First-principles data

compound & system & theory & remark & passivation reaction energy (negative if exothermic) exchanging atoms with trigonal Se and N2 molecules (Fermi level at mid-gap of Al0.25Ga0.75N) [eV] \\
\hline
N dangling bond backed by two Si and one Ga, with the N replaced by Se, near the Si₃N₄/polar Al₀.₂₅Ga₀.₇₅N interfaces & 1.4 Å into the amorphous Si3N4 from interface 1, the metal face, (0001), of Al0.25Ga0.75N against Si3N4 & HSE06 & one site in one model; not checked against measurements & -0.36 \\